[r2SCAN] N on O's site with added H near the interface of amorphous Al2O3 on ZnO(11-20), at a depth of 2.3 Å in the ZnO from interface 1 (remark: one site in one model; the passivant doesn't stay bonded at the defect; the same calculation in HSE06 missed its lab check): ε(+1/0) − E_VBM, ZnO = 0.23 eV